Simulation summary

At the LDA level, an ultrathin sheet of Re3Se5S shows a calculated band gap Eg of 0.00 eV.

According to LDA, zinc silicon nitride in P-6m2 has a volume of 11.1 Å³/atom.